Computed values

We ran SG4 on Cd2Sn2AsSb3 in C2 and found that its calculated band gap is 0.00 eV. We ran GW (G₀W₀@r²SCAN) on Sn3MgO4 in Amm2 and found that its calculated band gap is 1.68 eV. We ran DFT (LDA) on K2GaH5 in P4/mmm and found that its calculated band gap is 0.64 eV. When SrCaP4 in C2 is calculated with DFT-HSE06, the calculated band gap is 0.00 eV. When Li3BiO4 in I-43m is calculated with DFT-HSE06, the calculated band gap is 2.92 eV. We ran HSE03 on Pb3SnS4 in C2/c (-0.5% uniaxial strain along [001]) and found that its calculated band gap is 0.34 eV. We ran DFT-r2SCAN on W3CrO12 in Cm (remark: doubtful: the cell's symmetry or starting geometry may have kept it from a lower structure) and found that its calculated band gap is 1.42 eV. We ran DFT-r2SCAN on ZrNbNi12Sb2 in I4/mmm and found that its calculated band gap is 0.00 eV.